First-principles data

| formula | space group | theory | remark | result |
|---|---|---|---|---|
| TaNiRhZn | I-4m2 | SevenNet-l3i5 (machine-learned potential) | doubtful: it relaxed to a cell whose proportions differ from the given one's by over 8% | Hill-averaged shear modulus GH 34.66 GPa; aggregate Young's modulus Y (VRH) 98.16 GPa; elastic stiffness coefficient c11 240.4 GPa; elastic stiffness coefficient c12 148.2 GPa; elastic stiffness coefficient c13 192.8 GPa; elastic stiffness coefficient c33 212.8 GPa |
| Zr3Pd4Bi4 | I-42m | PET-OMAD-S (machine-learned potential) | - | Hill-averaged shear modulus GH 30.82 GPa; aggregate Young's modulus Y (VRH) 83.06 GPa; elastic stiffness coefficient c11 126.4 GPa; elastic stiffness coefficient c12 74.36 GPa; elastic stiffness coefficient c13 73.06 GPa; elastic stiffness coefficient c33 123.3 GPa |
| MgCd2Hg3Te6 | P3m1 | PET-MAD-S 1.6+D3(BJ) (machine-learned potential) | - | Hill-averaged shear modulus GH 10.36 GPa; aggregate Young's modulus Y (VRH) 28.62 GPa; elastic stiffness coefficient c11 59.05 GPa; elastic stiffness coefficient c12 33.13 GPa; elastic stiffness coefficient c13 28.92 GPa; elastic stiffness coefficient c33 62.23 GPa |
| Ag2HgSnSe4 | I-42m | PBEsol | - | Hill-averaged shear modulus GH 13.39 GPa; aggregate Young's modulus Y (VRH) 37.09 GPa; elastic stiffness coefficient c11 63.29 GPa; elastic stiffness coefficient c12 48.40 GPa; elastic stiffness coefficient c13 48.67 GPa; elastic stiffness coefficient c33 63.90 GPa |
| ZnPdCuSn | I-4m2 | MACE-MPA-0 (machine-learned potential) | - | Hill-averaged shear modulus GH 22.64 GPa; aggregate Young's modulus Y (VRH) 63.33 GPa; elastic stiffness coefficient c11 127.6 GPa; elastic stiffness coefficient c12 108.0 GPa; elastic stiffness coefficient c13 80.83 GPa; elastic stiffness coefficient c33 143.2 GPa |
| Al3Ga2N4P | Imm2 | HSE06 | - | Hill-averaged shear modulus GH 100.8 GPa; aggregate Young's modulus Y (VRH) 252.2 GPa; ω_max(Γ) of the simulation cell 757.1 cm^-1; excess enthalpy over a mechanical mixture of Imm2 Al5N4P and Imm2 Ga5N4P -7.672 meV/atom; Poisson's ratio (Voigt–Reuss–Hill average) 0.252; HV (empirical estimate) 15.21 GPa |
| PtPd2Au | P4/mmm | PET-MAD-S 1.6 (machine-learned potential) | - | Hill-averaged shear modulus GH 43.53 GPa; aggregate Young's modulus Y (VRH) 120.9 GPa; elastic stiffness coefficient c11 218.5 GPa; elastic stiffness coefficient c12 160.6 GPa; elastic stiffness coefficient c13 162.2 GPa; elastic stiffness coefficient c33 222.7 GPa |
| Al5PSb4 | R3m | PET-OMAD-S (machine-learned potential) | - | Hill-averaged shear modulus GH 28.33 GPa; aggregate Young's modulus Y (VRH) 72.48 GPa; elastic stiffness coefficient c11 96.20 GPa; elastic stiffness coefficient c12 35.02 GPa; elastic stiffness coefficient c13 30.52 GPa; elastic stiffness coefficient c33 108.0 GPa |
| MnW3V8 | P-4m2 | SevenNet-0 (machine-learned potential) | - | Hill-averaged shear modulus GH 30.21 GPa; aggregate Young's modulus Y (VRH) 86.55 GPa; ω_max(Γ) of the simulation cell 246.1 cm^-1; excess enthalpy over a mechanical mixture of Fd-3m WV2 and Fd-3m MnV2 8.447 meV/atom; Poisson's ratio (Voigt–Reuss–Hill average) 0.433; longitudinal wave velocity of the polycrystalline aggregate 5.038 km/s |
| CuSnAs2 | I-42d | MACE-MPA-0 (machine-learned potential) | - | Hill-averaged shear modulus GH 20.22 GPa; aggregate Young's modulus Y (VRH) 54.54 GPa; elastic stiffness coefficient c11 77.18 GPa; elastic stiffness coefficient c12 51.05 GPa; elastic stiffness coefficient c13 51.42 GPa; elastic stiffness coefficient c33 78.58 GPa |
| CuAgSi2N2O2 | Pm | MACE-MPA-0 (machine-learned potential) | - | Hill-averaged shear modulus GH 51.61 GPa; aggregate Young's modulus Y (VRH) 136.4 GPa; Poisson's ratio (Voigt–Reuss–Hill average) 0.322; longitudinal wave velocity of the polycrystalline aggregate 6.683 km/s; polycrystalline transverse sound velocity 3.424 km/s; θD^el 478.8 K |
| HfCu3Se3S | R3m | PET-MAD-S 1.6 (machine-learned potential) | - | Hill-averaged shear modulus GH 17.30 GPa; aggregate Young's modulus Y (VRH) 43.89 GPa; ω_max(Γ) of the simulation cell 368.1 cm^-1; excess enthalpy over a mechanical mixture of P-43m HfCu3S4 and P-43m HfCu3Se4 -5.924 meV/atom; Poisson's ratio (Voigt–Reuss–Hill average) 0.268; longitudinal wave velocity of the polycrystalline aggregate 3.047 km/s |
| Tl2SeBr6 | I4/m | LDA | - | Hill-averaged shear modulus GH 6.86 GPa; aggregate Young's modulus Y (VRH) 18.99 GPa; elastic stiffness coefficient c11 46.45 GPa; elastic stiffness coefficient c12 12.19 GPa; elastic stiffness coefficient c13 21.99 GPa; elastic stiffness coefficient c33 38.75 GPa |
| Cs2InAs | Amm2 | PBEsol | - | Hill-averaged shear modulus GH 4.36 GPa; aggregate Young's modulus Y (VRH) 11.89 GPa; Poisson's ratio (Voigt–Reuss–Hill average) 0.363; longitudinal wave velocity of the polycrystalline aggregate 2.119 km/s; polycrystalline transverse sound velocity 0.983 km/s |
| PdNi2Ge4 | R-3m | MACE-MPA-0 (machine-learned potential) | - | Hill-averaged shear modulus GH 39.97 GPa; aggregate Young's modulus Y (VRH) 107.5 GPa; elastic stiffness coefficient c11 147.6 GPa; elastic stiffness coefficient c12 99.52 GPa; elastic stiffness coefficient c13 82.15 GPa; elastic stiffness coefficient c33 228.2 GPa |
| InB3AsPSb2 | P1 | PET-OMat-S (machine-learned potential) | - | Hill-averaged shear modulus GH 57.27 GPa; aggregate Young's modulus Y (VRH) 141.6 GPa; ω_max(Γ) of the simulation cell 632.9 cm^-1; excess enthalpy over a mechanical mixture of C2 InB3P2Sb2 and C2 InB3As2Sb2 1.030 meV/atom; Poisson's ratio (Voigt–Reuss–Hill average) 0.236; HV (empirical estimate) 8.649 GPa |
| Al5P4Sb | R3m | PET-MAD-S 1.6 (machine-learned potential) | - | Hill-averaged shear modulus GH 40.26 GPa; aggregate Young's modulus Y (VRH) 101.9 GPa; elastic stiffness coefficient c11 129.2 GPa; elastic stiffness coefficient c12 45.44 GPa; elastic stiffness coefficient c13 38.23 GPa; elastic stiffness coefficient c33 151.6 GPa |
| Fr2AgScBr2Cl4 | I4/mmm | PET-MAD-S 1.6 (machine-learned potential) | - | Hill-averaged shear modulus GH 12.26 GPa; aggregate Young's modulus Y (VRH) 31.76 GPa; elastic stiffness coefficient c11 43.28 GPa; elastic stiffness coefficient c12 12.41 GPa; elastic stiffness coefficient c13 18.35 GPa; elastic stiffness coefficient c33 50.15 GPa |
| Pb3GeO8 | R-3 | PET-OMat-S (machine-learned potential) | - | Hill-averaged shear modulus GH 62.63 GPa; aggregate Young's modulus Y (VRH) 163.5 GPa; elastic stiffness coefficient c11 240.7 GPa; elastic stiffness coefficient c12 109.0 GPa; elastic stiffness coefficient c13 74.43 GPa; elastic stiffness coefficient c33 261.1 GPa |
| Ga2AlN2As | P3m1 | PET-MAD-S 1.6 (machine-learned potential) | - | Hill-averaged shear modulus GH 58.71 GPa; aggregate Young's modulus Y (VRH) 153.4 GPa; elastic stiffness coefficient c11 197.4 GPa; elastic stiffness coefficient c12 89.19 GPa; elastic stiffness coefficient c13 93.52 GPa; elastic stiffness coefficient c33 245.7 GPa |
| LiCuHgSnS4 | I-4 | MACE-MPA-0 (machine-learned potential) | - | Hill-averaged shear modulus GH 18.23 GPa; aggregate Young's modulus Y (VRH) 48.00 GPa; elastic stiffness coefficient c11 58.98 GPa; elastic stiffness coefficient c12 40.74 GPa; elastic stiffness coefficient c13 35.51 GPa; elastic stiffness coefficient c33 52.82 GPa |
| CuAlW2O8 | C2/c | HSEsol | - | Hill-averaged shear modulus GH 73.35 GPa; aggregate Young's modulus Y (VRH) 192.5 GPa; ω_max(Γ) of the simulation cell 947.7 cm^-1; Poisson's ratio (Voigt–Reuss–Hill average) 0.312; longitudinal wave velocity of the polycrystalline aggregate 5.836 km/s; polycrystalline transverse sound velocity 3.049 km/s |
| CaTlO6Br | P312 | LDA | - | Hill-averaged shear modulus GH 38.39 GPa; aggregate Young's modulus Y (VRH) 101.7 GPa; elastic stiffness coefficient c11 195.9 GPa; elastic stiffness coefficient c12 121.4 GPa; elastic stiffness coefficient c13 51.53 GPa |
| Na2HgSnSe3S | P1 | SevenNet-0 (machine-learned potential) | - | Hill-averaged shear modulus GH 6.04 GPa; aggregate Young's modulus Y (VRH) 16.73 GPa; ω_max(Γ) of the simulation cell 309.4 cm^-1; excess enthalpy over a mechanical mixture of I-4 Na2HgSnSe4 and I-4 Na2HgSnS4 0.401 meV/atom; Poisson's ratio (Voigt–Reuss–Hill average) 0.386; longitudinal wave velocity of the polycrystalline aggregate 2.766 km/s |
| Mg6CdZnTe8 | P4/mmm | MACE-MPA-0 (machine-learned potential) | - | Hill-averaged shear modulus GH 22.22 GPa; aggregate Young's modulus Y (VRH) 56.82 GPa; elastic stiffness coefficient c11 73.42 GPa; elastic stiffness coefficient c12 26.92 GPa; elastic stiffness coefficient c13 27.30 GPa; elastic stiffness coefficient c33 75.06 GPa |
| MgAu2Al | P4/mmm | PET-OMAD-S (machine-learned potential) | - | Hill-averaged shear modulus GH 27.13 GPa; aggregate Young's modulus Y (VRH) 74.91 GPa; elastic stiffness coefficient c11 162.2 GPa; elastic stiffness coefficient c12 55.75 GPa; elastic stiffness coefficient c13 97.19 GPa; elastic stiffness coefficient c33 116.3 GPa |
| YMg2SbO6 | R3 | SevenNet-0 (machine-learned potential) | - | Hill-averaged shear modulus GH 71.29 GPa; aggregate Young's modulus Y (VRH) 183.2 GPa; elastic stiffness coefficient c11 244.0 GPa; elastic stiffness coefficient c12 106.5 GPa; elastic stiffness coefficient c13 89.91 GPa; elastic stiffness coefficient c33 219.0 GPa |
| BiSb3Si2O10 | P1 | PBEsol | - | Hill-averaged shear modulus GH 41.75 GPa; aggregate Young's modulus Y (VRH) 105.3 GPa; ω_max(Γ) of the simulation cell 1023 cm^-1; excess enthalpy over a mechanical mixture of Cmc21 Bi2SiO5 and Cmc21 Sb2SiO5 0.425 meV/atom; Poisson's ratio (Voigt–Reuss–Hill average) 0.261; longitudinal wave velocity of the polycrystalline aggregate 4.621 km/s |
| SrSbPO6 | P312 | PBEsol | - | Hill-averaged shear modulus GH 59.47 GPa; aggregate Young's modulus Y (VRH) 153.2 GPa; elastic stiffness coefficient c11 280.7 GPa; elastic stiffness coefficient c12 124.9 GPa; elastic stiffness coefficient c13 57.18 GPa |
| ZrTa5Pt2 | P-4m2 | MACE-MPA-0 (machine-learned potential) | - | Hill-averaged shear modulus GH 86.88 GPa; aggregate Young's modulus Y (VRH) 233.1 GPa; elastic stiffness coefficient c11 401.9 GPa; elastic stiffness coefficient c12 167.9 GPa; elastic stiffness coefficient c13 164.8 GPa; elastic stiffness coefficient c33 407.4 GPa |
| K2SeSO5 | P1 | PBEsol | - | Hill-averaged shear modulus GH 7.65 GPa; aggregate Young's modulus Y (VRH) 19.97 GPa; Poisson's ratio (Voigt–Reuss–Hill average) 0.305; longitudinal wave velocity of the polycrystalline aggregate 3.195 km/s; polycrystalline transverse sound velocity 1.692 km/s |
| RbInO2 | R-3m | PBEsol+D3 | - | Hill-averaged shear modulus GH 50.92 GPa; aggregate Young's modulus Y (VRH) 129.9 GPa; elastic stiffness coefficient c11 176.7 GPa; elastic stiffness coefficient c12 68.71 GPa; elastic stiffness coefficient c13 50.34 GPa |